1. tetragonal BiCa2BaAs (P4mm, no. 99), electron transport: HSE06 + spin-orbit coupling (S²σ/τ)_max at T = 300 K subject to abs(S) ≥ 100 μV/K 1.9 ×10¹⁰ W/(m K² s), (S²σ/τ)_max at T = 600 K subject to abs(S) ≥ 100 μV/K 11 ×10¹⁰ W/(m K² s), (S²σ/τ)_max at T = 900 K subject to abs(S) ≥ 100 μV/K 35 ×10¹⁰ W/(m K² s)
2. tetragonal Hf4Ba5S13 (I4/mmm, no. 139), electron transport: HSE06 + spin-orbit coupling (PF/τ)_max (300 K) 5.0 ×10¹⁰ W/(m K² s), (PF/τ)_max (600 K) 11 ×10¹⁰ W/(m K² s), (PF/τ)_max (900 K) 19 ×10¹⁰ W/(m K² s)
3. cubic Ti3Zn2O8 (P4332, no. 212), electron transport: r2SCAN + spin-orbit coupling (PF/τ)_max (900 K) 14 ×10¹⁰ W/(m K² s)
4. triclinic Mo4SrBa3O16 (P1, no. 1), hole transport: HSE06 + spin-orbit coupling (remark: The holes are so heavy that they may hop rather than move in bands, which the calculation assumes) (PF/τ)_max (300 K) 12 ×10¹⁰ W/(m K² s), (PF/τ)_max (600 K) 14 ×10¹⁰ W/(m K² s), (PF/τ)_max (900 K) 14 ×10¹⁰ W/(m K² s)
5. triclinic SrBa3Sb2O9 (P-1, no. 2), hole transport: HSE06 + spin-orbit coupling (remark: The holes are so heavy that they may hop rather than move in bands, which the calculation assumes) (PF/τ)_max (600 K) 6.7 ×10¹⁰ W/(m K² s), (PF/τ)_max (900 K) 7.6 ×10¹⁰ W/(m K² s)
6. monoclinic La3Si2O8Cl (C2/c, no. 15), hole transport: r2SCAN + spin-orbit coupling (PF/τ)_max (300 K) 12 ×10¹⁰ W/(m K² s), (PF/τ)_max (600 K) 14 ×10¹⁰ W/(m K² s), (PF/τ)_max (900 K) 15 ×10¹⁰ W/(m K² s)
7. 8H-zinc sulfide, electron transport: r2SCAN + spin-orbit coupling (PF/τ)_max (900 K) 8.7 ×10¹⁰ W/(m K² s)
8. monoclinic NiTa2Se7 (C2/m, no. 12), electron transport: HSE06 + spin-orbit coupling (PF/τ)_max (300 K) 1.9 ×10¹⁰ W/(m K² s), (PF/τ)_max (600 K) 4.9 ×10¹⁰ W/(m K² s)